Calculated properties

Formula	Symmetry	Method	avg. Bader charge (Zr) [e]	avg. Bader charge (Se) [e]	avg. Bader charge (I) [e]	avg. Bader charge (Br) [e]
ZrSe2IBr	P-1	r2SCAN+rVV10	1.99	-0.42	-0.52	-0.62